HSE06 on r2SCAN geometries run on InGaZnO4 in a low-density amorphous state at 4.75 g/cm³, O atom (bonded to 2 In and 1 Zn; 2.78 Å from the defect) at an O vacancy holding two H (charge 0; as two H on metals; the missing O was bonded to 2 In, 1 Ga and 1 Zn; nearest metals Zn at 2.0 Å, Ga at 2.4 Å, In at 2.5 Å, In at 2.5 Å and Ga at 3.3 Å) (remark: such values missed their lab check; a learned potential made the glass) finished: oxygen-17 quadrupolar coupling C_Q = 5.25 MHz
LAK on r2SCAN geometries run on amorphous In-Ga-Zn-O (In:Ga:Zn = 4:2:3), O atom (bonded to 2 Ga and 1 Zn at 1.83 to 1.96 Å), defect-free, quenched sample 2 (remark: such values missed their lab check; a learned potential made the glass) finished: oxygen-17 quadrupolar coupling C_Q = 5.31 MHz
r2SCAN run on amorphous In-Ga-Zn-O (In:Ga:Zn = 4:1:1), O atom (bonded to 2 In and 1 Ga; 3.07 Å from the defect) at interstitial H (charge -1; as a hydroxyl; nearest metals Ga at 2.4 Å, In at 2.6 Å, In at 2.7 Å, In at 2.8 Å and In at 3.2 Å) (remark: such values missed their lab check; a learned potential made the glass; metals trap two of the electrons, and in HSE06 such forms are almost never as stable as charge +1; includes a lasting rearrangement of the glass) finished: oxygen-17 quadrupolar coupling C_Q = 5.71 MHz, electric-field-gradient (EFG) asymmetry η = 0.14
HSE06 on r2SCAN geometries run on amorphous In-Ga-Zn oxide (In:Ga:Zn = 1:3:2), O atom (bonded to 2 Ga and 1 Zn; 2.64 Å from the defect) at an O vacancy (charge +2; the missing O was bonded to 2 In and 1 Ga; nearest metals Ga at 2.0 Å, Ga at 2.4 Å, In at 2.4 Å, In at 3.0 Å and Ga at 3.0 Å) (remark: such values missed their lab check; a learned potential made the glass; includes a lasting rearrangement of the glass) finished: oxygen-17 quadrupolar coupling C_Q = 4.72 MHz
r2SCAN run on amorphous In-Ga-Zn-O (In:Ga:Zn = 1:1:4), O atom (bonded to 2 Ga and 1 Zn; 2.90 Å from the defect) at an O vacancy (charge 0; the missing O was bonded to 2 Ga and 1 Zn; nearest metals Ga at 1.4 Å, Ga at 1.6 Å, Zn at 1.7 Å, Ga at 3.1 Å and Ga at 3.5 Å) (remark: such values missed their lab check; a learned potential made the glass) finished: oxygen-17 quadrupolar coupling C_Q = 4.35 MHz, electric-field-gradient (EFG) asymmetry η = 0.45
LAK on r2SCAN geometries run on amorphous In-Ga-Zn-O (In:Ga:Zn = 3:2:1), O atom (bonded to 2 In and 1 Ga; 1.89 Å from the defect) at interstitial H (charge +1; as a hydroxyl; nearest metals Ga at 2.4 Å, In at 2.6 Å, Zn at 2.6 Å, Ga at 2.8 Å and In at 3.1 Å) (remark: such values missed their lab check; a learned potential made the glass) finished: oxygen-17 quadrupolar coupling C_Q = 3.68 MHz
r2SCAN run on a-Ga2O3, O atom (bonded to 3 Ga at 1.84 to 1.98 Å), defect-free, quenched sample 4 (remark: such values missed their lab check; a learned potential made the glass) finished: oxygen-17 quadrupolar coupling C_Q = 6.59 MHz, electric-field-gradient (EFG) asymmetry η = 0.11
LAK on r2SCAN geometries run on amorphous In-Ga-Zn oxide (In:Ga:Zn = 2:1:1), O atom (bonded to 2 In and 1 Zn at 1.96 to 2.09 Å), defect-free, quenched sample 4 (remark: such values missed their lab check; a learned potential made the glass) finished: oxygen-17 quadrupolar coupling C_Q = 4.87 MHz
r2SCAN with semicore states run on amorphous In-Ga-Zn oxide (In:Ga:Zn = 5:1:3), O atom (bonded to 4 In at 2.11 to 2.32 Å), defect-free, quenched sample 4 (remark: such values missed their lab check; a learned potential made the glass) finished: oxygen-17 quadrupolar coupling C_Q = 3.18 MHz
r2SCAN with semicore states run on amorphous In-Zn-O with In:Zn = 1:1, O atom (bonded to 3 In at 2.06 to 2.14 Å), defect-free, quenched sample 2 (remark: such values missed their lab check; a learned potential made the glass) finished: oxygen-17 quadrupolar coupling C_Q = 4.86 MHz
r2SCAN with semicore states run on a-In2O3, O atom (bonded to 4 In at 2.13 to 2.50 Å) (the higher in coupling of 2 such), defect-free, quenched sample 1 (remark: such values missed their lab check; a learned potential made the glass) finished: oxygen-17 quadrupolar coupling C_Q = 1.99 MHz
r2SCAN with semicore states run on amorphous In-Zn-O with In:Zn = 1:3, O atom (bonded to 1 In and 3 Zn at 1.96 to 2.30 Å), defect-free, quenched sample 3 (remark: such values missed their lab check; a learned potential made the glass) finished: oxygen-17 quadrupolar coupling C_Q = 1.56 MHz
HSE06 on r2SCAN geometries run on amorphous Ga-Zn-O with Ga:Zn = 5:1, O atom (bonded to 3 Ga at 1.87 to 2.00 Å), defect-free, quenched sample 2 (remark: such values missed their lab check; a learned potential made the glass) finished: oxygen-17 quadrupolar coupling C_Q = 5.77 MHz
LAK on r2SCAN geometries run on amorphous In-Ga-Zn-O (In:Ga:Zn = 2:2:1), O atom (bonded to 3 In and 1 Ga at 1.87 to 2.55 Å), defect-free, quenched sample 3 (remark: such values missed their lab check; a learned potential made the glass) finished: oxygen-17 quadrupolar coupling C_Q = 3.71 MHz
r2SCAN run on amorphous In-Ga-Zn-O (In:Ga:Zn = 10:1:1), O atom (bonded to 4 In; to 3 In without the defect; 3.85 Å from the defect) at interstitial H (charge +1; as a hydroxyl; nearest metals In at 2.5 Å, In at 2.7 Å, Zn at 2.7 Å, In at 2.9 Å and In at 3.1 Å) (remark: such values missed their lab check; a learned potential made the glass) finished: oxygen-17 quadrupolar coupling C_Q = 4.53 MHz, electric-field-gradient (EFG) asymmetry η = 0.39
r2SCAN run on amorphous In-Ga-Zn-O (In:Ga:Zn = 3:1:1), O atom (bonded to 1 In, 1 Ga and 1 Zn; 2.19 Å from the defect) at interstitial H (charge -1; as H on metal; nearest metals Zn at 1.7 Å, In at 1.9 Å, Zn at 2.5 Å, Ga at 3.0 Å and In at 3.1 Å) (remark: such values missed their lab check; a learned potential made the glass; usually not the lowest form at this charge) finished: oxygen-17 quadrupolar coupling C_Q = 5.07 MHz, electric-field-gradient (EFG) asymmetry η = 0.84
LAK on r2SCAN geometries run on amorphous In-Ga-O with In:Ga = 1:5, O atom (bonded to 3 Ga; 3.67 Å from the defect) at an O vacancy holding one H (charge -1; as H on metal; the missing O was bonded to 3 Ga; nearest metals Ga at 1.8 Å, Ga at 1.9 Å, Ga at 2.2 Å, Ga at 3.3 Å and Ga at 3.9 Å) (remark: such values missed their lab check; a learned potential made the glass; metals trap two of the electrons, and in HSE06 such forms are almost never as stable as charge +1) finished: oxygen-17 quadrupolar coupling C_Q = 4.62 MHz
LAK on r2SCAN geometries run on amorphous In-Ga-Zn-O (In:Ga:Zn = 1:1:2), O atom (bonded to 1 In, 1 Ga and 2 Zn; 3.10 Å from the defect) at an O vacancy holding one H (charge -1; as H on metal; the missing O was bonded to 3 In and 1 Zn; nearest metals Zn at 1.9 Å, In at 2.2 Å, In at 2.6 Å, In at 3.1 Å and Zn at 3.7 Å) (remark: such values missed their lab check; a learned potential made the glass; metals trap two of the electrons, and in HSE06 such forms are almost never as stable as charge +1; includes a lasting rearrangement of the glass) finished: oxygen-17 quadrupolar coupling C_Q = 2.77 MHz
HSE06 on r2SCAN geometries run on amorphous Ga-Zn oxide (Ga:Zn = 2:1), O atom (bonded to 3 Ga; 2.75 Å from the defect) at interstitial H (charge -1; as a hydroxyl; nearest metals Ga at 2.4 Å, Zn at 2.4 Å, Ga at 2.7 Å, Ga at 2.9 Å and Ga at 2.9 Å) (remark: such values missed their lab check; a learned potential made the glass; metals trap two of the electrons, and in HSE06 such forms are almost never as stable as charge +1; includes a lasting rearrangement of the glass) finished: oxygen-17 quadrupolar coupling C_Q = 4.98 MHz
LAK on r2SCAN geometries run on amorphous In-Zn-O with In:Zn = 2:1, O atom (bonded to 3 In and 1 Zn; 2.73 Å from the defect) at an O vacancy holding one H (charge -1; as H on metal; the missing O was bonded to 3 In and 1 Zn; nearest metals Zn at 1.8 Å, In at 1.8 Å, In at 2.2 Å, Zn at 2.9 Å and In at 3.2 Å) (remark: such values missed their lab check; a learned potential made the glass; it may ionize in a larger cell; metals trap two of the electrons, and in HSE06 such forms are almost never as stable as charge +1) finished: oxygen-17 quadrupolar coupling C_Q = -2.15 MHz
r2SCAN run on amorphous Ga-Zn-O with Ga:Zn = 1:2, O atom (bonded to 4 Zn; 3.72 Å from the defect) at an O vacancy holding one H (charge -1; as H on metal; the missing O was bonded to 1 Ga and 3 Zn; nearest metals Zn at 1.5 Å, Zn at 1.6 Å, Zn at 1.8 Å, Zn at 2.0 Å and Zn at 3.3 Å) (remark: such values missed their lab check; a learned potential made the glass; metals trap two of the electrons, and in HSE06 such forms are almost never as stable as charge +1) finished: oxygen-17 quadrupolar coupling C_Q = -2.42 MHz, electric-field-gradient (EFG) asymmetry η = 0.57